1. bond scission in CH3OH* to give CH3* and OH* on Mo(110) with a pre-existing (CH3)3CN adlayer of density 2.9 nm⁻², 1.75 nm² cell: rev-vdW-DF2 (remark: a structure isn't fully relaxed; a lower path, on which other bonds change too, may exist) C-O bond length in the transition state (breaking bond) 2.22 Å, abs(ν_imag) at the TS, rigid slab 258 cm⁻¹, net QTAIM charge on the adsorbate in the transition state -0.53 e, zero-point vibrational energy correction to the forward reaction barrier -0.16 eV
2. surface step HCOOH* → HCO* + OH* on Ir (111) precovered by 1.9 (Cp) per nm², 1.61 nm² cell: rev-vdW-DF2 (remark: the layer has a lower arrangement that the search missed) C-O bond length in the transition state (breaking bond) 1.91 Å, abs(ν_imag) at the TS, rigid slab 236 cm⁻¹, net QTAIM charge on the adsorbate in the transition state -0.67 e, zero-point vibrational energy correction to the forward reaction barrier -0.02 eV
3. the reaction CH2CCHC(CH2)O* → CH2CCHCCH2* + O* on Al/Cu-terminated η2-CuAl(001) (axes b < c < a): rev-vdW-DF2 (remark: a much lower path may exist) C-O bond length in the transition state (breaking bond) 1.85 Å, abs(ν_imag) at the TS, rigid slab 311 cm⁻¹, net QTAIM charge on the adsorbate in the transition state -3.23 e, zero-point vibrational energy correction to the forward reaction barrier -0.10 eV
4. bond scission in CH3OH* to give CH3* and OH* on Ru(10-15) with a pre-existing C2H5 adlayer of density 5.9 nm⁻², 1.35 nm² cell: rev-vdW-DF2 (remark: the layer has a lower arrangement that the search missed; the search may have missed a lower arrangement of the layer) C-O bond length in the transition state (breaking bond) 1.95 Å, abs(ν_imag) at the TS, rigid slab 584 cm⁻¹, net QTAIM charge on the adsorbate in the transition state -0.30 e, zero-point vibrational energy correction to the forward reaction barrier -0.12 eV
5. surface reaction CH2C(O)CHC(CH)O_ads → CH2CCHC(CH)O_ads + O_ads on RuAl(110), Al/Ru termination: rev-vdW-DF2 C-O bond length in the transition state (breaking bond) 1.91 Å, abs(ν_imag) at the TS, rigid slab 422 cm⁻¹, net QTAIM charge on the adsorbate in the transition state -2.44 e, zero-point vibrational energy correction to the forward reaction barrier -0.09 eV